Computed values

Calculations on AlGe2VO8 in No. 65 with r2SCAN+rVV10 yield a density of 5.25 g/cm³, an energy above competing phases of 34 meV/atom and a cohesive energy of 5.66 eV/atom.
Calculations on CrAg2S2F in No. 164 with r2SCAN yield a density of 5.92 g/cm³, an energy above competing phases of 202 meV/atom and a cohesive energy of 3.53 eV/atom.
With r2SCAN, we obtain for BaF2 in P4/nmm a density of 5.36 g/cm³, an energy above competing phases of 57 meV/atom and a cohesive energy of 5.39 eV/atom. In experiments on BaF2 (Fm-3m), the density is 4.89 g/cm³ (undoped) and the cohesive energy is 367.4 kcal/mol.
Calculations on CsTeO2F in No. 14 with r2SCAN+rVV10 yield a density of 4.82 g/cm³, an energy above competing phases of 4 meV/atom and a cohesive energy of 3.82 eV/atom.
Calculations on TaHfYB6 in No. 187 with r2SCAN yield a density of 9.30 g/cm³, an energy above competing phases of 53 meV/atom, a cohesive energy of 7.01 eV/atom and a states at Fermi level of 0.09 per eV per atom.
Calculations on NbTlK3O3F3 in No. 39 with r2SCAN+rVV10 yield a density of 4.63 g/cm³, an energy above competing phases of 14 meV/atom and a cohesive energy of 4.80 eV/atom.
Calculations on Al4PbBaB4O14 in No. 38 with r2SCAN yield a density of 4.27 g/cm³, an energy above competing phases of 26 meV/atom and a cohesive energy of 6.36 eV/atom.
With PBEsol, we obtain for V2RuB2 in Pmmn a density of 7.60 g/cm³, an energy above competing phases of 61 meV/atom and a states at Fermi level of 0.39 per eV per atom.